| crystal | case | theory | remark | result |
|---|---|---|---|---|
| a-InGaZnO₄ model prepared by cooling at 3 K/ps | O atom (bonded to 1 In and 3 Zn at 1.98 to 2.14 Å), quenched structure 1, no defects | LAK on r2SCAN geometries | such values missed their lab check; a learned potential made the glass | C_Q (e²qQ/h) of ¹⁷O -1.51 MHz |
| freestanding (100)-oriented HfO₂ thin film 6 cation layers thick, cut from the ferroelectric orthorhombic Pca2_1 phase | polarization along c, NH substituted for O on both surfaces, 2 per surface per 25 Å² cell | r2SCAN+rVV10 | not checked against measurements; sensitive to the arrangement of H; the k-mesh can miss a band edge | ionisation energy (mean of both faces) 5.44 eV; mean electron affinity of the two faces 1.98 eV; computed band gap E_g (counting any surface states) 3.45 eV |
| gaseous ZnEt(iPr) | name: ethyl(isopropyl)zinc | ωB97M-V//ωB97X-D3(BJ) | more diffuse functions might bind the anion more; the ion is at best metastable | Zn 4s character of the excess-electron orbital in the relaxed anion 28 %; C 2p character of the excess-electron orbital in the relaxed anion 13 %; C 2s character of the excess-electron orbital in the relaxed anion 7 %; added-electron orbital character not attributable to occupied free-atom shells (geometry-optimized anion) 50 %; root-mean-square (RMS) radius of the orbital occupied by the extra electron in the geometry-optimized anion 3.0 Å |
| clean tungsten (110) surface | reaction C2H3O2* → CH3* + CO2 at a full inhibitor layer of acetic acid (bound by AcOH → C2H3O2* + ½ H2; 7.4 per nm²), lateral cell area: 1.48 nm² | transition-state theory on optB88-vdW//r2SCAN+rVV10 | r2SCAN+rVV10 missed its lab check on layers' densities and losses; a higher saddle may lie on the way; faster ways of decomposing weren't searched; the loss may only thin the layer; with estimated vibrations | log10 of the net turnover frequency in s⁻¹ at 150 °C, neglecting competing reactions -25.8; log10 of the net turnover frequency in s⁻¹ at 250 °C, neglecting competing reactions -18.3; log10 of the net turnover frequency in s⁻¹ at 350 °C, neglecting competing reactions -13.2; log10 of the net turnover frequency in s⁻¹ at 450 °C, neglecting competing reactions -9.6 |